Simulation summary

CuNiLa$_{2}$Si$_{4}$ (No. 38) / MACE-MPA-0 (machine-learned potential) / lowest zone-centre optic mode frequency (negative when imaginary) 59.24 cm⁻¹
Ge$_{4}$SSe$_{2}$Te (No. 121) / PET-OMat-S (machine-learned potential) (remark: doubtful: it relaxed to a cell whose proportions differ from the given one's by over 8%) / lowest zone-centre optic mode frequency (negative when imaginary) -105.7 cm⁻¹
Sc$_{2}$TeN (No. 123) / PBEsol / lowest zone-centre optic mode frequency (negative when imaginary) -240.7 cm⁻¹
V3PtN (Pm-3m) / MACE-MPA-0 (machine-learned potential) / lowest zone-centre optic mode frequency (negative when imaginary) 103.1 cm⁻¹
Cs$_{2}$Cd$_{2}$AsBi (No. 99) / PBEsol / lowest zone-centre optic mode frequency (negative when imaginary) 30.74 cm⁻¹
B2 RuGa (Pm-3m), -0.75% biaxial strain in the (001) plane / PET-OMAD-S (machine-learned potential) / lowest zone-centre optic mode frequency (negative when imaginary) 223.8 cm⁻¹
Ta$_{2}$Mg$_{4}$O$_{9}$ (No. 158) / MACE-MPA-0 (machine-learned potential) / lowest zone-centre optic mode frequency (negative when imaginary) 63.42 cm⁻¹
IrTa (No. 62) / PBEsol / lowest zone-centre optic mode frequency (negative when imaginary) 81.07 cm⁻¹
Cd2Hg2SSe3 (P3m1) / PET-MAD-S 1.6 (machine-learned potential) / lowest zone-centre optic mode frequency (negative when imaginary) 23.55 cm⁻¹
Mg$_{4}$CaBaP$_{4}$ (No. 65) / PET-OMAD-S (machine-learned potential) / lowest zone-centre optic mode frequency (negative when imaginary) 16.60 cm⁻¹
Al$_{4}$AgCo$_{3}$ (No. 156) / rVV10 / lowest zone-centre optic mode frequency (negative when imaginary) 42.07 cm⁻¹
CuPt$_{5}$Co$_{4}$ (No. 123) / MACE-MPA-0 (machine-learned potential) / lowest zone-centre optic mode frequency (negative when imaginary) 44.42 cm⁻¹
HgGeSe (Pmn21) / r2SCAN (remark: doubtful: it relaxed to a cell whose proportions differ from the given one's by over 8%) / lowest zone-centre optic mode frequency (negative when imaginary) 17.64 cm⁻¹
TiSSe, sheet, +2% uniaxial strain in its plane, at right angles to a shortest lattice vector / GFN1-xTB (tight binding) / lowest zone-centre optic mode frequency (negative when imaginary) 143.4 cm⁻¹
Os$_{2}$LuGe$_{2}$ (No. 139) / LDA / lowest zone-centre optic mode frequency (negative when imaginary) 76.03 cm⁻¹
Ga4AlInN6 (R3) / PET-OMat-S+D3(BJ) (machine-learned potential) / lowest zone-centre optic mode frequency (negative when imaginary) 125.1 cm⁻¹
LiCd$_{9}$ (No. 47) / PBEsol / lowest zone-centre optic mode frequency (negative when imaginary) 26.61 cm⁻¹
VNb$_{3}$O$_{6}$ (No. 182) / MACE-MPA-0 (machine-learned potential) / lowest zone-centre optic mode frequency (negative when imaginary) 73.00 cm⁻¹
Nb3Mo3Ni2 (P4mm) / PBEsol / lowest zone-centre optic mode frequency (negative when imaginary) 122.5 cm⁻¹
Ru₂CoPtNi₂ (P4mm) / PBEsol / lowest zone-centre optic mode frequency (negative when imaginary) 90.05 cm⁻¹
C$_{20}$H$_{12}$N$_{4}$S$_{4}$ (No. 15), pressurized to 2 GPa / r²SCAN+D3(BJ) / lowest zone-centre optic mode frequency (negative when imaginary) 34.44 cm⁻¹
BaSBr (C2/m) / LDA / lowest zone-centre optic mode frequency (negative when imaginary) 41.46 cm⁻¹
Ge2SSe (R3m) / LDA / lowest zone-centre optic mode frequency (negative when imaginary) 71.44 cm⁻¹
ordered Mg$_{0.6}$Hg$_{0.4}$Se (No. 160) / SevenNet-l3i5 (machine-learned potential) / lowest zone-centre optic mode frequency (negative when imaginary) 21.34 cm⁻¹